DFT results

Task: estimate the rev-vdW-DF2 result for HCO on Ru(10-15) at an initial Cp coverage of 1.8 nm⁻² (periodic surface cell of 1.69 square nanometres).
Answer: minimum adsorbate–surface C–Ru distance 2.09 Å, minimum adsorbate–surface H–Ru distance 1.84 Å, minimum adsorbate–surface O–Ru distance 2.15 Å, C–H bond length in the adsorbate 1.22 Å and C–O bond length in the adsorbate 1.36 Å

Q: What does rev-vdW-DF2 give for CHNC(CH3)NCH(ads) on RuAl(110) with Al/Ru termination (remark: some starts fell apart, so it may be short-lived)?
A: The minimum adsorbate–surface C–Ru distance is 2.06 Å, the minimum adsorbate–surface N–Al distance is 1.92 Å, the minimum adsorbate–surface N–Ru distance is 2.05 Å, the longest C-N bond length in the adsorbate is 1.41 Å and the d_C–C of the adsorbed species is 1.49 Å.